## normal spinel magnesium aluminium oxide, K replacing Mg (K_Mg)
DD-RSH-CAM results
nearest-neighbour distance d_NN of K (neighbour: O), charge 0: 2.13 Å
off-center distance of the K dopant, charge state 0: 0.12 Å
nearest-neighbour distance d_NN of K (neighbour: O), charge -1: 2.20 Å
off-center distance of the K dopant, charge state -1: 0.01 Å